First-principles data

[GW (G₀W₀@r2SCAN)] SrCaAl2Si2O8F2 (C2), -2.25% biaxial strain in the (010) plane: calculated direct band gap = 8.418 eV
[r2SCAN meta-GGA] chalcopyrite CdGeP2, (110) in-plane biaxial strain of -2%: calculated direct band gap = 1.388 eV; vs experiment: unstrained CdGeP2 (chalcopyrite, I-42d): band gap = 1.72 eV
[r2SCAN meta-GGA] rutile TiO2 (P42/mnm): calculated direct band gap = 2.211 eV; vs experiment: smallest direct gap = 3.2 eV (rutile)
[DD-RSH-CAM] triclinic Na2CdZn3AlGaS8 (P1): calculated direct band gap = 4.308 eV